Compound & Space group & Case & Theory & Remark & Calculated band gap E$_{g}$ [eV] & experimental value \\
\hline
zinc blende CdSe & - & - & vdW-DF2 & doubtful: the gap is so narrow that the bands may be crossed or inverted & 0.04 & band gap 1.7 eV (zincblende, 300 K) \\
tetragonal Co$_{4}$TiGe$_{3}$ & I4/mmm & - & PBEsol & - & 0.00 & - \\
LaGaSiN & P4/nmm & - & HSE06 & - & 0.00 & - \\
cubic FeSc$_{3}$O & Pm-3m & biaxially strained by -0.5% in the (111) plane & AM05 & - & 0.00 & - \\